Calculated properties

| formula | space group | case | functional | electron work function [eV] |
|---|---|---|---|---|
| orthorhombic Ta-Pd-Hg compound Ta11Pd20Hg8(001) slab | Immm, No. 71 | - | r2SCAN+rVV10 | 4.28 |
| trigonal Ti3Au2B4 (titanium gold boride) | P-3m1, No. 164 | (0001)-oriented surface | r²SCAN | 3.99 |
| MgCu2-type Al2Sc(311) slab | - | - | r²SCAN | 3.88 |
| orthorhombic HfTi2AlN (hafnium titanium aluminum nitride) | Cmcm, No. 63 | (011)-oriented surface | r²SCAN | 3.75 |
| cubic Sc-Mg-Cu compound ScMgCu4(110) slab | F-43m, No. 216 | - | r²SCAN | 4.15 |
| monoclinic TiTe3 (titanium telluride) | P2_1/m, No. 11 | (100)-oriented surface | vdW-DF-cx | 4.83 |
| Ni3Si | Pm-3m | (110) surface, no spin | r²SCAN | 4.78 |
| CsTi2TaS6 | P63/mcm | (11-24) surface | r²SCAN | 4.19 |
| hexagonal WTaHf3Si3N(0001) slab | P-6c2, No. 188 | - | r²SCAN | 3.82 |
| hexagonal V2CP2(0001) slab | P6_3/mmc, No. 194 | - | PBEsol | 5.44 |
| Nd2Ni2S | R-3m | (0001) surface | r²SCAN | 4.53 |
| AuHf3N2 | P63/mmc | (10-10) surface | r²SCAN | 3.52 |